| Crystal | Space group | Functional | Interband ε2 (3 eV) | Interband ε2 (5 eV) |
|---|---|---|---|---|
| Co2NiIr | I-4m2 | r²SCAN | 20 | 6.0 |
| YScMg | I4mm | r²SCAN | 6.9 | 4.5 |